First-principles data

PBE run on Ti4Hf4CN7 (Amm2), 10 GPa finished: density of states within about 0.4 eV of the Fermi level = 0.320 states/eV per atom
r2SCAN+rVV10 run on half-Heusler TaFeSb (F-43m) finished: bulk modulus = 194 GPa